Computed values

Task: estimate the PBEsol ΔSCF on r2SCAN geometries result for the Ga$_{\mathrm{i}}$ defect in IGZO [No. 10] (Ga and Zn ordered in rows, charge +1, on the In site with 6 O at 2.15 to 2.21 Å, atom: In with 4 O at 2.10 to 2.17 Å, 3 Ga at 2.39 to 2.96 Å and 1 Zn at 2.94 Å, part of the defect) (remark: such values missed their lab check, which had only other elements; metastable, as the same atoms form a lower defect).
Answer: In 3d binding energy minus its site-averaged value in the defect-free lattice -0.04 eV